Computed values

Q: What does PBEsol give for the V(Bi)^{×} defect in BiZrSc (space group I4/mmm, tetragonal) (supercell size: 30 atoms)?
A: The DOS within ~0.4 eV of E_F is 1.033 states/eV per atom.

Task: estimate the PET-OMAD-S (machine-learned potential) result for SnIn3Au2Pd (space group P-1, triclinic).
Answer: G_H 17.94 GPa, VRH Young's modulus 49.36 GPa, maximum zone-centre vibrational frequency of the computational cell 177.0 cm-1, isotropic Poisson ratio (VRH) 0.376, v_L (polycrystal) 2.921 km s⁻¹ and transverse wave speed c_T in a polycrystalline solid 1.302 km s⁻¹

Q: What does GAM give for Sn2HgZnCu4Se6Te2 (space group Cm, monoclinic) (remark: doubtful: it includes the strain energy of another functional's geometry)?
A: The formation energy from the elements is -0.14 eV atom⁻¹.

Task: estimate the TM result for the V(Mo)^{×} defect (14-fold site) in Cr3Mo4 (space group P6/mmm, hexagonal) (Cr-rich limit, 28-atom supercell) (remark: doubtful: it includes the strain energy of another functional's geometry).
Answer: defect formation energy 3.13 eV

Task: estimate the r²SCAN-L result for Zn3AlAu2Sc3 (space group Cm, monoclinic) (remark: doubtful: it includes the strain energy of another functional's geometry).
Answer: mixing energy relative to Sc3Au2Zn4 and Sc3Au2Al4 in the C2/m structure -6.657 meV/atom

Task: estimate the r2SCAN result for a neutral N interstitial in Ti7TaC4 (space group R3m) (24-atom cell).
Answer: DOS within ~0.4 eV of E_F 0.470 states/eV per atom

Q: What does PBEsol give for Zn2MnN3(100) (space group Cmc2_1, orthorhombic) (4.7 Å thick film) (remark: not the ground state)?
A: The work function Φ is 4.11 eV.

Task: estimate the HSE06 result for FeCuCa2O3S(100) (space group P4/nmm, tetragonal) (5.6 Å thick film) (remark: doubtful).
Answer: calculated electronic band gap 0.74 eV